PBEsol gives the band of the twist of NH2 bonded to two Si (mixed with the Mo-N stretch of N bonded to Mo and Si; Si-N stretch of N bonded to Mo and Si; one mode per cell) at the reacting site after the step N-MoF5* + N2H4 → N-MoF4(NHNH2)* + HF (earlier: MoF6 binds at N-H and loses F as HF; one surface proton had also moved) on β-Si3N4(0001) with 6.0 NH2 and 6.0 NH per nm² (1.5 nm² cell) (remark: not checked against measurements; the product may have lower forms) an infrared intensity (per cell, field normal to the surface) of 27 km/mol.
r²SCAN+rVV10 predicts that the band of the Si-O stretch of OH bonded to Hf and Si (one mode per cell) at the reacting site after the step O-HfCl3* + MeNH2 → O-HfCl2(NHMe)* + HCl (earlier: HfCl4 binds at O-H and loses Cl as HCl) on α-cristobalite SiO2(101) with 4.9 single silanols per nm² (1.6 nm² cell) (remark: not checked against measurements; the product may have lower forms) has an infrared intensity (per cell, field normal to the surface) of 49 km/mol.
rev-vdW-DF2 predicts that the band of the Si-Si stretch of SiH3 bonded to Si (mixed with the motion of the slab's own bonds; one mode per cell) at the reacting site after the step Si2H6(g) → Si2H5* + H* (at the two atoms of one dimer (bare Si and bare Si)) on clean 2×1-reconstructed Si0.25Ge0.75(001) surface (slab model with a cell area of 2.5 nm²) (remark: not checked against measurements; the product may have lower forms) has an infrared intensity (per cell, field normal to the surface) of 0.0 km/mol.
r²SCAN+rVV10 predicts that the band of the wag of NH2 bonded to Ga (mixed with the torsion of NH3 bonded to Ga; torsion of NH2 bonded to Ga; the 3rd highest in wavenumber of 3 such; 2 modes per cell) on NH2/NH3-terminated GaN(0001) (3:1 ratio, all surface Ga atoms capped) (slab model with a cell area of 1.0 nm²) (remark: not checked against measurements; the slab has an unscreened polarization field) has an infrared intensity (per cell, field normal to the surface) of 0.9 km/mol.